| Crystal | Case | Functional | Remark | Energy of the final state relative to the neutral dangling bond alone, H2 in the gas and a hole at the valence edge of 4H-SiC [eV] |
|---|---|---|---|---|
| a C dangling bond (backed by three Si, a C adatom over a second-layer C) near the interface of nitrided SiO2 on the polar faces of 4H-SiC | 0.5 Å into the amorphous SiO2 from interface 1, the Si face, (0001), of 4H-SiC against nitrided SiO2, total charge +1, reaction: C-H + H in a bond of the channel → bare C + H2 | HISS | one path at one site in one model; the bonds that change differ from those named; an end point may not be fully relaxed; the path dips below its end; the same calculation in HSE06 missed its lab check | -2.77 |